[ωB97M-V/SMD//B3LYP-D4 with no outer waters] [Y(OH)3(H2O)4] in aqueous solution, capped octahedral, singlet: q_IAO(Y) = 1.37 e, IAO group charge averaged over the water ligands = 0.12 e, mean IAO charge of the hydroxo ligands = -0.62 e, IAO charge on the most positive H = 0.427 e
[ωB97M-V/SMD//B3LYP-D4 with no outer waters] aqueous [YCl(OH)(H2O)6]⁺, dodecahedral, singlet: q_IAO(Y) = 1.31 e, IAO charge on the Cl ligand = -0.65 e, IAO group charge averaged over the water ligands = 0.15 e, hydroxo ligand charge q(OH) from IAO population analysis = -0.59 e, IAO charge on the most positive H = 0.432 e